Q: What does LDA give for wurtzite GaN with Fe on 16.7% of the cation sites (stress-free, one quasi-random Ga40Fe8N48 cell) (remark: not checked against measurements; an electronic state is unsure)?
A: The lattice parameter a is 3.145 Å and the c lattice parameter is 5.146 Å.

Q: What does PBEsol ΔSCF on r2SCAN+rVV10 geometries give for a surface Ge atom (bonded to 3 Ge, and to W of the adsorbate; 0.5 Å below the adsorbate-free surface's top heavy atom) beside intact adsorbed WF6 on bare Ge(100) p(2×2) surface with tilted dimers (0.78 nm⁻² coverage) (remark: its lab check passed, but had no case like this; partly dissociated, with a bond stretched by over 18%; a 3p hole stands in for the 3d one)?
A: The binding energy Eb of the germanium 3d5/2 level with respect to the vacuum level of the surface without adsorbates (calibrated to one measured line) is 33.61 eV and the Ge 3d5/2 CLS relative to the substrate component is -0.21 eV.

Q: What does PBEsol on r2SCAN geometries give for interstitial W diffusion in trimolybdenum silicide (Mo3Si) [Pm-3n, cubic] (remark: not checked against measurements)?
A: The 3D migration barrier is 1.52 eV, the highest saddle-point energy along the W diffusion path relative to bulk W is 9.23 eV, the relative energy of the true interstitial configuration, referenced to the most stable configuration with the atom on a host site is 0.81 eV and the diffusion barrier between interstitial sites, excluding paths that rest on a host atom's site is 1.08 eV.

Task: estimate the r2SCAN+rVV10 result for the reaction GeCl3* + H* → GeCl2* + HCl(g) (elimination from an adsorbed fragment; the group's Cl leaves with the other site's H, and its Ge atom bonds to that site) at two bonded surface atoms (Ge-GeCl3 and Ge-H) on (110)-oriented Si with an otherwise H-saturated surface (cell area 1.25 nm²).
Answer: zero-point correction to ΔE_rxn to the separated products -0.06 eV

Task: estimate the r2SCAN result for an O atom (bonded to 3 Ga; 3.59 Å from the defect) at interstitial H (charge -1; as a hydroxyl; nearest metals Ga at 2.4 Å, Ga at 2.5 Å, Zn at 2.8 Å, Ga at 2.9 Å and Ga at 3.0 Å) in amorphous Ga-Zn oxide (Ga:Zn = 5:1) (remark: not checked against measurements; a learned potential made the glass; metals trap two of the electrons; includes a lasting rearrangement of the glass; without the cell's charged background, about 0.2 eV higher per unit of positive charge; with the core hole its sign may differ).
Answer: O 1s XPS binding energy shift (initial-state approximation) referenced to the mean of all O sites in the defect-free film 0.28 eV and initial-state contribution to the O 1s binding energy shift, referenced to the same atom with no defect present -0.67 eV

Task: estimate the HSE06 result for Nb substituting for Hf neighboring a N interstitial (Nb_{Hf}–N_{i}) in monoclinic hafnium dioxide [P2_1/c, monoclinic] (charge -1, spin 1/2, about C1 symmetry, nucleus: N with 1 O at 1.43 Å, 1 Nb at 2.10 Å and 2 Hf at 2.12 to 2.18 Å, part of the defect, 2.1 Å from the atom with the most spin) (remark: this charge is never the stable one).
Answer: isotropic ¹⁴N hfcc -3.21 MHz, dipolar hyperfine coupling T of ¹⁴N (A∥ = A_iso + 2T) 1.28 MHz, e²Qq/h (¹⁴N) 7.25 MHz, asymmetry parameter η 0.31, ∫(ρ↑ − ρ↓) dV over the atom's Voronoi cell 0.022 electrons and s-orbital spin population in the atom's PAW sphere -0.001 electrons

Task: estimate the HSE06 on r2SCAN+rVV10 geometries result for charge-compensated Ga-doped tetragonal ZrO2 (P42/nmc) with Ga on 6.25% of cation sites and vacancies on 1.56% of O sites (in-plane lattice fixed to the polar phase's (001) plane at +1% biaxial strain, most stable orientation of this phase, one Zr30Ga2O63 special quasirandom structure) (remark: not checked against measurements).
Answer: theoretical bandgap (counting any defect levels) 5.34 eV

Task: estimate the optB88-vdW on rev-vdW-DF2 geometries result for an ordered monolayer of the phosphonic acid C6H6F9O3P (R-PO(OH)2 → RPO3H* + ½ H2, R = 1H,1H,2H,2H-perfluorohexyl) on bare TiN(100) (remark: not checked against measurements; a small difference, which magnifies errors).
Answer: incremental reaction energy per added molecule (2.80 → 3.20 nm⁻², negative if exothermic) -5.8 eV and incremental reaction energy per added molecule (3.20 → 3.74 nm⁻², negative if exothermic) -4.6 eV

Task: estimate the B3LYP-D4/C-PCM result for the aqueous cleavage of the Hf-O bond of Hf(OH)3-OSi(OH)3 (a cluster model of a silicate of Hf) by acid hydrolysis with H3O⁺ (3 further explicit waters, etchant at 1 mol/L, hydrolysis) (remark: this method missed its lab check; the metal has fewer neighbors than in many solids, so may react far more easily than its film; the metal may hold too few waters; ωB97M-V's barriers on metals are below measured ones; forms with a further bridge, which can be much lower, were left out).
Answer: free energy difference at 25 °C between the two points that fix the ωB97M-V barrier (upper minus lower) 68.8 kJ/mol

Q: What does HSE06 on r2SCAN+rVV10 geometries give for w-BeO:Zn with Zn at 8.33% of cation sites (stress-free, one Be44Zn4O48 SQS, homogeneous ferroelectric reversal along the path through the layered-hexagonal nonpolar reference) (remark: not checked against measurements)?
A: The switching barrier Eb is 244.8 meV per formula unit.

Q: What does LC-ωPBE-D3(BJ)/SMD//B3LYP-D4 give for the aqueous-phase hydrolysis of the In-O linkage by water in the InCl2(H2O)-OIn(OH)2(H2O) cluster representing In2O3 (hydrolysis in pure water, 3 additional explicit water molecules) (remark: this method missed its lab check; the metal has fewer neighbors than in many solids, so may react far more easily than its film; the metal may hold too few waters; ωB97M-V's barriers on metals are below measured ones; forms with a further bridge, which can be much lower, were left out)?
A: The ΔG‡ at 25 °C (maximum rise in G from the reactants or any prior minimum) is 38.9 kJ/mol and the log10(k_Eyring/s⁻¹) per bond at 25 °C in pure water is 6.0.

Task: estimate the r2SCAN+rVV10 on rescaled r2SCAN geometries result for Cl bound to the Mo vacancy in molybdenum mononitride (MoN) [Pnma, orthorhombic] (Cl environment: 5 Mo + 6 N, off-lattice host N) (remark: not checked against measurements; the small cell strains the interstitial, raising its energy).
Answer: binding energy Eb between the vacancy and the Cl interstitial (zero-point vibrations omitted, positive if binding is favourable) 2.17 eV and trapping energy of interstitial chlorine at the vacancy (positive if trapping is favourable, including r2SCAN zero-point energy) 2.17 eV

Task: estimate the DD-PBE0 on HSE06 geometries result for Mg substituting for Si neighboring a K interstitial (Mg_{Si}–K_{i}) in alpha-quartz silicon(IV) oxide (charge 0, spin 1/2, about C1 symmetry, nucleus: Si with 4 O at 1.60 to 1.63 Å, 1.63 Å from the atom with the most spin) (remark: HSE06, which gave the structure, may spread the hole too far; the isotropic part lacks core polarization).
Answer: Fermi-contact hyperfine coupling a for silicon-29 29.7 MHz and anisotropic HF interaction constant b for ²⁹Si (defined by A∥ = a + 2b) -1.01 MHz

Task: estimate the r2SCAN+rVV10 result for the CoSi2(001)/Pca2_1-Hf0.5Zr0.5O2(001)/CoSi2(001) junction in short circuit with Si termination of both electrodes (8 cation planes thick, ordered alloy, fluorite-type CoSi2 strained to fit the film, abrupt single-domain model, polarization counted from cubic fluorite, with 1/2 F added for each outermost cation at its top interface, polarized away from the top interface) (remark: not checked against measurements; the electrode is strained by up to 5.1%; an electrode reconstructed; includes any change in the interface's reconstruction).
Answer: energy change from the stoichiometric interface (relative to F2 at 0 K, uncorrected) -4.48 eV per F added

Task: estimate the r2SCAN+rVV10 on r2SCAN geometries result for one impact of a neutral 5 eV F atom on MoS2 monolayer (incident along the normal, aimed at a point 0.1 Å from the highest Mo atom, on a line that passes 1.77 Å from S at the top and 1.80 Å from S at the top, slab at 0 K, at the moment of the greatest force on the projectile) (remark: not checked against measurements; one trajectory, not a mean).
Answer: P.E. w.r.t. the resting slab and a non-interacting projectile 2.88 eV

Task: estimate the r2SCAN result for Sr+Ge co-substituted rocksalt AlN (cation-site fractions: 8.33% Sr, 8.33% Ge) (zero stress, one Al40Sr4Ge4N48 special quasirandom structure (SQS)) (remark: not checked against measurements).
Answer: lattice parameter a 4.188 Å

Q: What does HSE06 give for substitutional Bi neighboring substitutional Bi (Bi_{Si}–Bi_{Si}) in elemental silicon-I (total magnetic moment 1 μB for q = +1 and 0 μB for q = 0) (remark: one charge is never the lowest (negative U); it has rearranged away from the named sites; the pair isn't bound at some charges; one vibration describes it poorly; such barriers missed their lab check, and real ones can be far lower)?
A: The classical h⁺ capture barrier (CCD curve crossing, q_initial = 0) is 1.35 eV.

Q: What does HSE06 give for an O atom (bonded to 3 Hf at 1.97 to 2.27 Å; 2.7 Å from the defect's centre; 1.2 Å into the amorphous HfO2 from the SiO2/HfO2 interface nearest the channel's upper face) at an O vacancy (charge +2; 0.9 Å into the amorphous HfO2 from the SiO2/HfO2 interface nearest the channel's upper face) in a stack of (110) silicon with HfO2 over an interlayer of SiO2 (remark: one small model of the interface; includes a wider rearrangement of the stack)?
A: The ground-state IAO charge of O is -0.75 e.

Task: estimate the rev-vdW-DF2 result for atomic H adsorbed on Si-terminated tetragonal MoSi2(112) precovered with 6.5 CH3 per nm² (supercell area of 1.24 nm²) (remark: this method missed its lab check on clean surfaces; the surface itself rearranges; an adsorbed state may be short-lived; the layer has a lower arrangement that the search missed; may include a further rebuilding of the surface).
Answer: ΔE_form, H2(g) reference -0.39 eV and change in adsorption energy relative to the clean surface (positive = weaker binding) 0.13 eV

Q: What does LDA give for Al0.67Sc0.33N in the layered hexagonal phase constrained to stay flat, with P replacing 2.08% of the anions (zero stress, one Al32Sc16PN47 special quasirandom structure (SQS)) (remark: not checked against measurements)?
A: The lattice parameter a is 3.417 Å and the c lattice parameter is 4.279 Å.

Task: estimate the harmonic transition-state theory on RPBE//rev-vdW-DF2 result for the reaction Ru(CH2CHCHCH2)(PhEt)* → Ru(CH2CHCHCH2)* + PhEt* on Ru(0001) precovered with 7.5 H per nm² (1.59 nm² cell, PhEt: ethylbenzene) (remark: may be too fast, as any rise to the separated fragments isn't counted).
Answer: base-10 logarithm of the reaction probability per incident gas molecule at 300 °C, if not blocked by the layer -1.8

Q: What does rev-vdW-DF2 give for a 5-atom Fe cluster on bare AlN(10-10) (unreacted with the surface) (remark: the same calculation in r2SCAN+rVV10 missed its lab check)?
A: The E(heaped or upright) − E(flat-lying) is 0.59 eV.

Q: What does LDA give for a perovskite BaZrO3 supercell of 8 formula units with 2 Zr replaced by In and 1 O removed (lowest-energy ordering among those sampled, stress-free, SG Pmm2, pseudocubic lattice parameters a ≤ b ≤ c, single domain at 0 K under clamped (fixed-strain) conditions) (remark: not checked against measurements; the cell is polar, so this may be a frozen ferroelectric's response)?
A: The effective dielectric constant along the b axis over a ±1 MV/cm field range is 41.4, the ΔPb from 0 to 1 MV/cm (E ∥ b) is 3.58 μC cm⁻² and the energy storage density at 1 MV/cm along b is 1.79 J/cm³.

Q: What does r2SCAN+rVV10 give for one H2O molecule on free-standing monolayer h-BN with a triangular 16-atom hole (ten B and six N) whose 12 rim atoms are replaced by O (the relaxed defect's two sides differ, and one is called the upper, in its well within the opening)?
A: The pore widening, taken as the average in-plane shift of the nearest atoms away from the guest is 0.00 Å, the max. atomic displacement (sheet) is 0.07 Å and the total magnetic moment μ_tot (spin contribution) is 0.00 Bohr magnetons.